First-principles data

According to DFT (PBEsol), a sheet of HfSn2S6 (+4.8% biaxial strain in its plane) has a VBM depth below vacuum of 6.74 eV.
At the HSEsol level, a 2D slab of scandium trichloride (ScCl3) shows a VBM depth below vacuum of 9.15 eV.